DFT results

According to r²SCAN, Cr3Si-type V₃As (+0.5% biaxial strain in the (110) plane) has an energy relative to the unstrained cell of 0.822 meV/atom and a mean in-plane stress, positive in tension of 2.016 GPa.

According to SevenNet-0 (machine-learned potential), Ag₃Cu₃Sn₂ (Pm) (+1.5% shear strain between [010] and [100]) has an energy relative to the unstrained cell of 0.169 meV/atom and a shear stress of 0.215 GPa.